{"formula": "TiSi2O6", "sg": "C2", "case": "at 10 GPa", "xc": "HSE06", "calculated band gap [eV]": 6.2}
{"formula": "2H graphite (C)", "case": "+1% biaxial strain in the (0001) plane, other dimensions held", "experiment": "unstrained C (graphite, P63/mmc): band gap 0.0 eV (0 K)", "xc": "optB88-vdW", "calculated band gap [eV]": 0.0}
{"formula": "Bi2Se3", "sg": "Pnma", "case": "-4.5% biaxial strain in the (010) plane", "experiment": "unstrained Bi2Se3 (tetradymite, R-3m): band gap 0.27 eV (298 K)", "xc": "rev-vdW-DF2", "calculated band gap [eV]": 0.6}
{"formula": "ordered In0.2Ga0.8As", "sg": "No. 160", "case": "on the lattice of InGa4Sb5", "experiment": "In0.2Ga0.8As (alloy, F-43m): band gap 1.13 eV (film, 300 K, direct, epitaxial single crystal on (100) GaAs, n = 1e17 to 1e18 cm-3, electroreflectance)", "xc": "PBE", "calculated band gap [eV]": 0.0}